Simulation summary

PBEsol ΔSCF on HSE06 geometries predicts that a Si atom (bonded to 1 H at 1.50 Å and 3 O at 1.61 to 1.63 Å; bonded to the added H; 1.1 Å into the amorphous SiO2 from the interface) at interstitial H (charge -1; 0.5 Å into the amorphous SiO2 from the interface) in a stack of monoclinic-phase (001) HfO2 on top of a-SiO2 (remark: atoms' shifts narrowly missed their lab check; one small model of the interface; the frozen core made Si's shifts 12% too large in test molecules) has a Si 2p core-electron binding energy shift (ΔCEBE), zeroed at the interior average of the amorphous SiO2 film without the defect of -1.00 eV, an initial-state component of the Si 2p binding-energy shift, referenced to the average peak position inside the pristine a-SiO2 of -0.38 eV and a final-state shift ΔEFS(Si 2p) vs. the mean line inside a-SiO2 without the defect of -0.62 eV.
DD-RSH-CAM gives Nb on Zr's site in ZrO2 in Pca21 (remark: less sure for a partly filled d or f shell; the carriers may be the host's own; a charge may not be stable; this method missed its lab check) a (-4/-1) charge transition level above the VBM of 5.90 eV and a (-4/-1) charge transition level below the CBM of 0.58 eV.
transition-state theory on RPBE//r2SCAN+rVV10 gives the reaction O-H* + O-P(NMe2)2* → (O)2P(NMe2)* + HNMe2 (later ligand exchange; following O-H* + P(NMe2)3 → O-P(NMe2)2* + HNMe2; the grafted P is bonded to one O of the surface) on OH-terminated amorphous SiO2 (4.1 OH nm⁻²) (in-plane supercell area of 1.45 nm²) (remark: r2SCAN+rVV10 missed its lab check on barriers; a lower path may exist; one patch of a glass that a learned potential made) a lg(k/s⁻¹) for passage through the transition state at 100 °C of 0.4, a lg(k/s⁻¹) for passage through the transition state at 200 °C of 3.3, a lg(k/s⁻¹) for passage through the transition state at 300 °C of 5.1 and a lg(k/s⁻¹) for passage through the transition state at 400 °C of 6.4.
HSEsol predicts that Se on O's site in wurtzite ZnO in P63mc (in its lowest form at each charge) (remark: not checked against measurements) has a minimum eigenvalue of the elastic dipole tensor P(q = +1), electron chemical potential at the VBM (positive for a defect that expands the host) of 13.2 eV, a middle eigenvalue of the elastic dipole tensor, charge state +1, EF at the valence band maximum (positive for lattice expansion) of 17.7 eV and a largest principal value of the elastic dipole tensor in charge state +1 with the Fermi level at the VBM (positive for lattice expansion) of 18.1 eV.
DD-r2SCAN + one-dimensional multiphonon theory with HSE06 coupling gives interstitial hydrogen in cubic yttria (net magnetization 0 μB (q = +1), 1 μB (q = 0)) (remark: one charge is never the lowest (negative U); from an extrapolated curve; near or past the s-wave limit, so it only shows fast capture; such values missed their lab check badly, and real capture can be far faster) an electron-capture cross section of the +1 charge state at 300 K, direct multiphonon process of 7.7e-13 cm².
transition-state theory on r2SCAN+rVV10 predicts that the etch step (*Si)2(*SiH)Si(NH2) + HBr(g) → (*Si)2SiBr(NH2) + *SiH2 (HBr breaking the Si-Si dimer bond) on Si(100)-2×1 with each dimer capped by one NH2 and one H and all NH2 aligned along one side of the row (simulation cell of 1.18 nm²) (remark: this method missed its lab check on barriers; a higher saddle may lie on the way) has a log10 reaction rate (s⁻¹ per free site, from gas, 1 Torr, 250 °C) of -0.4 and a log10 reaction rate (s⁻¹ per free site, from gas, 1 Torr, 600 °C) of 1.0.
r2SCAN predicts that a Ga atom (neighbours O at 1.87, 1.87, 1.91 and 1.97 Å; nearest metal Ga at 2.69 Å; 4.82 Å from the defect) at an O vacancy holding one H (charge 0; as H on metal; the missing O was bonded to 3 Ga; nearest metals Ga at 1.5 Å, Ga at 2.9 Å, Ga at 3.1 Å, Ga at 3.2 Å and Ga at 3.3 Å) in amorphous Ga-Zn oxide (Ga:Zn = 5:1) (remark: a learned potential made the glass; this form is never the stable one in HSE06) has an atomic s spin population ρs in the PAW sphere of 0.033 electrons, a p-orbital spin population in the atom's PAW sphere of 0.041 electrons and a nd↑ − nd↓ in the atom's PAW sphere of 0.021 electrons.
r2SCAN+rVV10 predicts that the reaction P-O + H2S → P-SH + H-O of one molecule with one P-O bond in BPSG dielectric containing three boron and two phosphorus atoms per 14 silicon atoms (represented by Si28B6P4O75) (one typical scissile bond of 1.59 Å, first coordination shell of the attacked P: 4 O, of the leaving O: 1 P and 1 Si subtending 129°) (remark: the glass is a bond-switching model; other bonds change too; the highest of 2 saddles; a higher saddle may lie on the way) has a zero-point energy (ZPE) contribution to the transition state energy, referenced to the isolated molecule and the empty glass of 0.11 eV.
HSE06 predicts that potassium diffusing interstitially in cuprite copper(I) oxide (path: the lowest for long-range travel, charge +1) (remark: a rival form or path lies close; not checked against measurements) has a ΔP_min, lowest principal value of the transition-state elastic dipole tensor less the orientational average of the ground-state one (P > 0 for expansion) of -12.2 eV, a second-largest eigenvalue of the migration dipole tensor P_sad − ⟨Pgs⟩, ground state averaged over its orientations, positive sign for dilation of -11.6 eV and a max. principal value of the migration dipole tensor, transition state minus orientational average of the ground state (> 0 for expansion) of -5.4 eV.
HISS gives interstitial O near the interfaces of Hf0.5Zr0.5O2 on an interfacial SiO2 layer on Si(001) (0.7 Å into the amorphous SiO2 from interface 2, the first interface of SiO2 with Hf0.5Zr0.5O2, bonded to 1 Hf + 2 Zr at charge 0, bonded to 1 Hf + 2 Si at charge -2) (remark: one site in one model; a metastable level in HSE06; the defect moves or rebonds away from this site; its depth differs with its charge; the same calculation in HSE06 missed its lab check) a (0/-1) charge transition level above the Si VBM of 0.45 eV.
r2SCAN gives an In atom (bonded to 5 O; 2.77 Å from the defect) at an O vacancy (charge +2; the missing O was bonded to 4 In; nearest metals In at 2.3 Å, In at 2.5 Å, In at 2.7 Å, In at 2.8 Å and Zn at 3.1 Å) in a-InZnO (In:Zn = 1:1) (remark: such values missed their lab check, which had only other elements; a learned potential made the glass; includes a lasting rearrangement of the glass) a ¹¹⁵In quadrupole coupling C_Q (eQV_zz/h) of 260 MHz and an asymmetry parameter η of the electric field gradient tensor of 0.65.
r2SCAN+rVV10 predicts that an N atom (in C8H24N4Ta; bonded to 2 C and Ta, and to Si of the surface) of reacted Ta(NMe2)5 (split into C8H24N4Ta (on Ni and Si) and C2H6N (on Ni and Si)) on bare Pnma-NiSi(010) (shortest cell edge along b) (adsorbed at a surface density of 0.44 × 10¹⁴ per cm²) (remark: the thin slab distorts; the surface is metastable, as it has a lower form; other products may be lower) has a smallest bond length d(N–C) of 1.47 Å, a longest N–C bond length of 1.49 Å, a nitrogen–tantalum bond length of 2.18 Å, a nitrogen–silicon bond distance to the surface of 1.91 Å and a vertical position with respect to the top non-H surface atom prior to adsorption of 1.9 Å.
LAK with a full core hole on r2SCAN geometries predicts that an O atom (neighbours Zn at 1.92 Å (which has 4 O), In at 2.12 Å (6 O), Zn at 2.16 Å (5 O), In at 2.16 Å (5 O)) in a-InGaZnO (In:Ga:Zn = 5:1:6) (defect-free, melt-quenched sample 7, broadened by 1 eV, energy scale aligned to the experimental peak of ZnO) (remark: such values missed their lab check; a learned potential made the glass) has a rising-edge energy at 0.25 Mb in the O K-edge absorption spectrum of 531.57 eV, an absorption-weighted mean photon energy ⟨E⟩ at the O K edge from 528 to 548 eV of 538.76 eV, a X-ray absorption peak energy Ep (O K edge, 1st of 3 peaks) of 533.2 eV, an energy of the 2nd of 3 peaks in the O K-edge XANES of 538.9 eV and an oxygen K-edge NEXAFS peak position (3rd peak out of 3) of 544.6 eV.
binary-encounter-Bethe (BEB) theory on G0W0 levels//ωB97X-D3(BJ) predicts that gaseous GeMe2F2 (name: difluorodimethylgermane) (remark: this method missed its lab check) has a peak electron-impact TICS of 11.0 Å².
LDA predicts that the HfSSe-on-ZrS2 bilayer, AbC AbC stacked, with the HfSSe layer ordered S-Hf-Se upward (atomic planes listed from the bottom, A/B/C for anions, layers strained to share one in-plane unit cell) (remark: not checked against measurements) has a computed E_gap of 0.26 eV.
LDA on r2SCAN+rVV10 geometries predicts that a free-standing (101) film of 6 cation layers cut from anatase (I41/amd) TiO2 (2×1 cell, bare, doped with 1 Al for Ti and 1 F for O per 39 Å² cell, dopants in the second cation layer) (remark: not checked against measurements) has a solution energy (taking up corundum and HF and giving off rutile TiO2 and H2O) of -0.351 eV per Al and a change in E_vac(dopant side) − E_vac(far side) due to doping of 0.06 eV.
HSE06 predicts that Al on Zr's site next to Ta on Hf's site in HfZrO4 in Pc (polar orthorhombic phase, Hf and Zr in alternate (001) planes, charge +1, spin 1/2, about C1 symmetry, nucleus: Zr with 7 O at 2.04 to 2.30 Å, 3.67 Å from the atom with the most spin) (remark: hardly checked against measurements for such a metal; a lower, rearranged state exists; the isotropic part is numerically unsure by about 3 MHz; the isotropic part lacks core polarization) has an isotropic component of the ⁹¹Zr hyperfine tensor of 2.71 MHz.
HSE06 gives the aluminum-beryllium pair (Al_B–Be_B) in h-boron nitride (at the measured lattice, charge +1, spin 1, about C1 symmetry, nucleus: B with 3 N at 1.42 to 1.44 Å, 1.42 Å from the atom with the most spin) a nuclear quadrupole coupling constant of ¹¹B of 3.84 MHz, a ηQ of 0.11, a Voronoi spin population of the atom of 0.000 electrons, a s contribution to the site's PAW-sphere spin magnetisation of -0.005 electrons and a p-orbital spin population in the atom's PAW sphere of -0.011 electrons.
RPBE on rescaled r2SCAN geometries gives a free-standing 1.12 nm thick (0001) film of Re in P63/mmc (5 atomic layers, 300 K, current along [11-20]) (remark: not checked against measurements) a Sharvin conductance per unit width with EF shifted by -0.2 eV of 17.1 G₀/nm, a Sharvin conductance per unit width with EF shifted by -0.1 eV of 17.7 G₀/nm, a Sharvin conductance per unit width with EF shifted by +0.1 eV of 18.4 G₀/nm and a Sharvin conductance per unit width with EF shifted by +0.2 eV of 18.6 G₀/nm.
vdW-DF2 predicts that SnCl4 adsorbed on clean cubic TaN(100) (distorted) (not dissociated, surface concentration 0.65E14 cm-2) (remark: partly dissociated, with a bond stretched by over 18%; the thin slab distorts; the surface is metastable, as it has a lower form; at best metastable, as a reacted form is lower in r2SCAN+rVV10) has a minimum Cl-Ta distance between adsorbate Cl and surface Ta of 2.56 Å.
r2SCAN+rVV10//rev-vdW-DF2 gives Ru(chd)(CO)3 adsorbed on Ru/Si-terminated CsCl-type RuSi(110) (chd: 1,3-cyclohexadiene) (remark: the same calculation in rev-vdW-DF2 missed its lab check on binding energies) a harmonic Gibbs free energy of adsorption at 10 Pa and 200 °C of -0.50 eV, a harmonic Gibbs free energy of adsorption at 10 Pa and 300 °C of -0.19 eV and a harmonic Gibbs free energy of adsorption at 10 Pa and 400 °C of 0.11 eV.
LAK on r2SCAN geometries predicts that an O atom (bonded to 4 Zn; 3.16 Å from the defect) at an O vacancy (charge 0; the missing O was bonded to 5 Zn; nearest metals Zn at 1.9 Å, Zn at 2.0 Å, Zn at 2.1 Å, Zn at 2.4 Å and Zn at 2.6 Å) in a-GaZnO (Ga:Zn = 1:5) (remark: such values missed their lab check; a learned potential made the glass) has a ¹⁷O quadrupole coupling C_Q (eQV_zz/h) of -2.79 MHz.
r2SCAN on HSE06 geometries predicts that Si on Hf's site next to Y on Hf's site in HfO2 in Pca21 (charge 0, spin 1/2, about C1 symmetry, nucleus: Si with 4 O at 1.67 to 1.71 Å, part of the defect, 2.77 Å from the atom with the most spin) (remark: a lower, rearranged state exists; the electron may be partly the host's own; the isotropic part lacks core polarization) has a ²⁹Si isotropic hf coupling (Axx + Ayy + Azz)/3 of 2.68 MHz and a ²⁹Si anisotropic HFCC A_aniso (A∥ = A_iso + 2A_aniso) of -0.36 MHz.
rev-vdW-DF2 on r2SCAN+rVV10 geometries predicts that one O atom on free-standing monolayer 1H-MoS2 with a double S vacancy spanning both faces at minimum separation (remark: r2SCAN+rVV10 missed the one such barrier measured; bonds of the sheet break open; only between two bound sites, not for getting free; assumes that the spin changes freely; leaving the opening costs more; partly strain, at r2SCAN+rVV10's lattice constant) has a permeation barrier across the sheet relative to the landing site of 1.37 eV.